Simulation summary

* cubic NiCoSi (#216): GGA-PBEsol average DOS within approximately ±0.2 eV of the Fermi level 1.531 states/eV per atom, mean Fermi speed 1.995 10⁵ m/s, spin polarisation in the vicinity of the Fermi level -64.88 %, largest on-site spin moment 1.179 μB
* trigonal Ge2Ga2O5 (#164): HSE calculated lowest direct band-gap energy E_dir 1.702 eV
* trigonal lithium indium ditelluride (#156): GGA-PBEsol (remark: doubtful) G_VRH 7.68 GPa, E_Hill 20.85 GPa, c11 41.97 GPa, c12 26.97 GPa, c13 13.39 GPa, c33 33.95 GPa
* orthorhombic Nb2TaN3 (#71): MACE-MPA-0 (machine-learned potential) atomic volume 11.2 Å³ per atom
* tetragonal CoMnLi2P2 (#115): SCAN average DOS within approximately ±0.2 eV of the Fermi level 0.490 states/eV per atom
* monoclinic GaInSc2N4 (#10): GGA-PBEsol unit-cell edge length a 5.379 Å, lattice parameter b 3.190 Å, cell length c 5.518 Å, density ρ 6.161 g/cc, mean NN distance 2.211 Å, angle β between the conventional lattice vectors a and c 109.8 deg
* Li2PtGa (F-43m): optB88-vdW calculated band gap E_g 0.00 eV
* tetragonal GeSn2N4 (#122), at 16 GPa: r2SCAN+rVV10 lowest zone-center optical phonon frequency (negative if imaginary) 89.99 cm^-1